crystal & symmetry & theory & result \\
\hline
YIr$_{2}$Si & I4$_{1}$/amd & r2SCAN meta-GGA & bare Drude plasma energy 2.52 eV; smallest principal value of unscreened ħω_p 2.21 eV; first (lowest) plasmon energy 18.63 eV; total solar absorptance of an opaque surface 45 %; VLT (10 nm film) 21 %; width of the energy range where the principal components of Re ε differ in sign 0.00 eV \\
Mo$_{3}$PtN & Pm$\bar{3}$m & r2SCAN meta-GGA & bare Drude plasma energy 5.70 eV; first (lowest) plasmon energy 11.77 eV; −ε′/ε″ (633 nm) 0.04; total solar absorptance of an opaque surface 32 %; VLT (10 nm film) 16 %; average interband contribution to Im(ε) in the 800–2500 nm range 52 \\
La$_{2}$RhGa$_{4}$Sn$_{2}$ & I4/mmm & r2SCAN meta-GGA & bare Drude plasma energy 4.01 eV; smallest principal value of unscreened ħω_p 3.79 eV; first (lowest) plasmon energy 13.70 eV; total solar absorptance of an opaque surface 41 %; VLT (10 nm film) 20 %; width of the energy range where the principal components of Re ε differ in sign 0.00 eV \\
Ba3Nb2O7 & Cmmm & r²SCAN+rVV10 & bare Drude plasma energy 3.29 eV; smallest principal value of unscreened ħω_p 0.37 eV; first (lowest) plasmon energy 2.17 eV; width of the transparent region above the plasmon frequency 2.03 eV; −ε′/ε″ (633 nm) 0.45; total solar absorptance of an opaque surface 55 % \\
HoAu & Cmcm & r2SCAN meta-GGA & bare Drude plasma energy 4.02 eV; smallest principal value of unscreened ħω_p 3.78 eV; first (lowest) plasmon energy 13.29 eV; −ε′/ε″ (633 nm) 0.70; total solar absorptance of an opaque surface 36 %; VLT (10 nm film) 33 % \\
Ru$_{3}$Pt$_{2}$ & C2/m & r2SCAN meta-GGA & bare Drude plasma energy 6.64 eV; smallest principal value of unscreened ħω_p 6.30 eV; −ε′/ε″ (633 nm) 0.70; total solar absorptance of an opaque surface 21 %; VLT (10 nm film) 8 %; width of the energy range where the principal components of Re ε differ in sign 0.00 eV \\
TaW$_{7}$ & Im$\bar{3}$m & r2SCAN meta-GGA & bare Drude plasma energy 6.96 eV; −ε′/ε″ (633 nm) 0.01; total solar absorptance of an opaque surface 38 %; VLT (10 nm film) 19 %; average interband contribution to Im(ε) in the 800–2500 nm range 27 \\
MgIrPtIn & F$\bar{4}$3m & r2SCAN meta-GGA & bare Drude plasma energy 5.53 eV; first (lowest) plasmon energy 15.96 eV; −ε′/ε″ (633 nm) 0.31; total solar absorptance of an opaque surface 38 %; VLT (10 nm film) 32 %; average interband contribution to Im(ε) in the 800–2500 nm range 29 \\
Sc$_{3}$NiRh & P2$_{1}$/m & r2SCAN meta-GGA & bare Drude plasma energy 2.50 eV; smallest principal value of unscreened ħω_p 1.83 eV; first (lowest) plasmon energy 11.94 eV; −ε′/ε″ (633 nm) 0.04; total solar absorptance of an opaque surface 44 %; VLT (10 nm film) 26 % \\
η-Hf3N2 & R-3m & r2SCAN meta-GGA & bare Drude plasma energy 3.62 eV; smallest principal value of unscreened ħω_p 3.24 eV; first (lowest) plasmon energy 18.64 eV; −ε′/ε″ (633 nm) 0.07; total solar absorptance of an opaque surface 46 %; VLT (10 nm film) 32 % \\
Sc4SbTe4 & C2/m & r²SCAN+rVV10 & bare Drude plasma energy 2.76 eV; smallest principal value of unscreened ħω_p 2.37 eV; first (lowest) plasmon energy 16.33 eV; total solar absorptance of an opaque surface 64 %; VLT (10 nm film) 38 %; width of the energy range where the principal components of Re ε differ in sign 0.00 eV \\
AgZnGa & I4mm & r2SCAN meta-GGA & bare Drude plasma energy 8.26 eV; smallest principal value of unscreened ħω_p 6.36 eV; first (lowest) plasmon energy 11.41 eV; −ε′/ε″ (633 nm) 0.81; total solar absorptance of an opaque surface 22 %; VLT (10 nm film) 18 % \\
MgHfFe4 & F-43m & r2SCAN meta-GGA & bare Drude plasma energy 3.83 eV; first (lowest) plasmon energy 8.23 eV; −ε′/ε″ (633 nm) 0.13; total solar absorptance of an opaque surface 39 %; VLT (10 nm film) 24 %; average interband contribution to Im(ε) in the 800–2500 nm range 49 \\
YCo2Sb2 & I4/mmm & r2SCAN meta-GGA & bare Drude plasma energy 4.01 eV; smallest principal value of unscreened ħω_p 3.63 eV; first (lowest) plasmon energy 16.04 eV; total solar absorptance of an opaque surface 50 %; VLT (10 nm film) 30 %; width of the energy range where the principal components of Re ε differ in sign 0.00 eV \\
Hf$_{3}$Cu & Pm$\bar{3}$n & r2SCAN meta-GGA & bare Drude plasma energy 4.14 eV; first (lowest) plasmon energy 15.96 eV; −ε′/ε″ (633 nm) 0.34; total solar absorptance of an opaque surface 36 %; VLT (10 nm film) 19 %; average interband contribution to Im(ε) in the 800–2500 nm range 41 \\
LaPtSi & P$\bar{6}$m2 & r2SCAN meta-GGA & bare Drude plasma energy 4.39 eV; smallest principal value of unscreened ħω_p 2.23 eV; first (lowest) plasmon energy 13.72 eV; −ε′/ε″ (633 nm) 0.42; total solar absorptance of an opaque surface 43 %; VLT (10 nm film) 46 % \\
Y$_{6}$ScSe$_{8}$ & Fm$\bar{3}$m & r²SCAN+rVV10 & bare Drude plasma energy 4.23 eV; first (lowest) plasmon energy 2.04 eV; width of the transparent region above the plasmon frequency 0.00 eV; −ε′/ε″ (633 nm) 0.23; total solar absorptance of an opaque surface 47 %; VLT (10 nm film) 83 % \\
EuRuRhGe$_{2}$ & I$\bar{4}$m2 & r2SCAN meta-GGA & bare Drude plasma energy 3.53 eV; smallest principal value of unscreened ħω_p 3.12 eV; first (lowest) plasmon energy 14.29 eV; total solar absorptance of an opaque surface 49 %; VLT (10 nm film) 29 %; width of the energy range where the principal components of Re ε differ in sign 0.00 eV \\
Eu$_{2}$PtSi$_{3}$ & P6/mmm & r2SCAN meta-GGA & bare Drude plasma energy 2.41 eV; first (lowest) plasmon energy 14.43 eV; total solar absorptance of an opaque surface 54 %; VLT (10 nm film) 34 %; width of the energy range where the principal components of Re ε differ in sign 0.00 eV; average interband contribution to Im(ε) in the 800–2500 nm range 24 \\
Ca2Pd4Sn3 & Cmce & r2SCAN meta-GGA & bare Drude plasma energy 4.05 eV; smallest principal value of unscreened ħω_p 3.77 eV; first (lowest) plasmon energy 12.44 eV; −ε′/ε″ (633 nm) 0.88; total solar absorptance of an opaque surface 34 %; VLT (10 nm film) 42 % \\
Hf$_{2}$Ir$_{5}$Ga & Pbam & r2SCAN meta-GGA & bare Drude plasma energy 2.44 eV; smallest principal value of unscreened ħω_p 2.17 eV; first (lowest) plasmon energy 15.23 eV; total solar absorptance of an opaque surface 46 %; VLT (10 nm film) 18 %; width of the energy range where the principal components of Re ε differ in sign 0.00 eV \\
TiNi6Sn & P4/mmm & r2SCAN meta-GGA & bare Drude plasma energy 2.47 eV; smallest principal value of unscreened ħω_p 2.42 eV; first (lowest) plasmon energy 15.12 eV; −ε′/ε″ (633 nm) 0.32; total solar absorptance of an opaque surface 35 %; VLT (10 nm film) 17 % \\
YNiAl & Pbcm & r2SCAN meta-GGA & bare Drude plasma energy 3.19 eV; smallest principal value of unscreened ħω_p 2.91 eV; first (lowest) plasmon energy 14.17 eV; −ε′/ε″ (633 nm) 0.19; total solar absorptance of an opaque surface 42 %; VLT (10 nm film) 31 % \\
hexagonal LaYZn2Ge2 & P63/mmc, No. 194 & r2SCAN meta-GGA & bare Drude plasma energy 2.33 eV; smallest principal value of unscreened ħω_p 1.91 eV; first (lowest) plasmon energy 14.21 eV; interband transition threshold 0.46 eV; total solar absorptance of an opaque surface 50 %; VLT (10 nm film) 26 % \\
ordered PdSn$_{0.5}$Ge$_{0.5}$ & P2$_{1}$/m & r2SCAN meta-GGA & bare Drude plasma energy 5.09 eV; smallest principal value of unscreened ħω_p 4.55 eV; first (lowest) plasmon energy 15.96 eV; −ε′/ε″ (633 nm) 0.16; total solar absorptance of an opaque surface 39 %; VLT (10 nm film) 22 % \\
BaPdCuP$_{2}$ & I$\bar{4}$m2 & r2SCAN meta-GGA & bare Drude plasma energy 4.07 eV; smallest principal value of unscreened ħω_p 4.00 eV; first (lowest) plasmon energy 13.92 eV; total solar absorptance of an opaque surface 55 %; VLT (10 nm film) 41 %; width of the energy range where the principal components of Re ε differ in sign 0.00 eV \\
Pd$_{3}$IrTe$_{8}$ & C2/m & r²SCAN+rVV10 & bare Drude plasma energy 3.62 eV; smallest principal value of unscreened ħω_p 3.02 eV; first (lowest) plasmon energy 18.65 eV; −ε′/ε″ (633 nm) 0.47; total solar absorptance of an opaque surface 33 %; VLT (10 nm film) 21 % \\
Ba$_{2}$RhIn$_{2}$ & C2/m & r2SCAN meta-GGA & bare Drude plasma energy 2.73 eV; smallest principal value of unscreened ħω_p 1.99 eV; first (lowest) plasmon energy 9.88 eV; −ε′/ε″ (633 nm) 0.26; total solar absorptance of an opaque surface 45 %; VLT (10 nm film) 36 % \\
Y$_{2}$Au$_{2}$Zn$_{3}$ & C2/m & r2SCAN meta-GGA & bare Drude plasma energy 4.18 eV; smallest principal value of unscreened ħω_p 3.32 eV; first (lowest) plasmon energy 12.90 eV; −ε′/ε″ (633 nm) 0.70; total solar absorptance of an opaque surface 34 %; VLT (10 nm film) 33 % \\
Zr$_{2}$TaRu$_{3}$ & Cmmm & r2SCAN meta-GGA & bare Drude plasma energy 4.77 eV; smallest principal value of unscreened ħω_p 4.32 eV; first (lowest) plasmon energy 12.60 eV; total solar absorptance of an opaque surface 44 %; VLT (10 nm film) 20 %; width of the energy range where the principal components of Re ε differ in sign 0.00 eV \\
Co$_{2}$NbIn & Fm$\bar{3}$m & r2SCAN meta-GGA & bare Drude plasma energy 2.98 eV; first (lowest) plasmon energy 14.67 eV; total solar absorptance of an opaque surface 46 %; VLT (10 nm film) 10 %; average interband contribution to Im(ε) in the 800–2500 nm range 12 \\
SrBiAs & Cmcm & r²SCAN+rVV10 & bare Drude plasma energy 5.30 eV; smallest principal value of unscreened ħω_p 1.10 eV; first (lowest) plasmon energy 2.90 eV; width of the transparent region above the plasmon frequency 0.00 eV; −ε′/ε″ (633 nm) 1.3; total solar absorptance of an opaque surface 37 % \\